Computed values

V<sub>2</sub>AgTlO<sub>6</sub> in C2/c, monoclinic was studied in GGA-PBE, where its magnetic moment equals 0.00 μB per atom.